Computed values

formula & theory & γ$_{surf}$ [J/m2] & potential at the clearing threshold [eV] & average surface stress τ$_{avg}$ [N/m] & separation from the nearest phase boundary [eV] & segregation energy E$_{seg}$ [eV] \\
\hline
Ge in Si(001) exposed to As at Δμ_As = −0.08 eV & LDA & 0.487 & -0.933 & 1.93 & 0.85 & -0.0146 \\
Ge in Si(001) at +1% strain under As at Δμ = −0.05 eV & DFT (r2SCAN) & 0.500 & -0.936 & 1.95 & 0.89 & -0.0166 \\